DFT results

Within r2SCAN+D3(BJ)+SOC, monoclinic La$_2$Ag$_2$O$_5$ (space group C2/m) (at 4 GPa) is found to have a density of electronic states g(E) within roughly 0.2 eV on either side of the Fermi level of 0.262 states/eV per atom.
Ca2SnSe4 (space group Pbam) was studied in r2SCAN, where its ω$_{max}$(Γ) of the simulation cell equals 239.9 1/cm.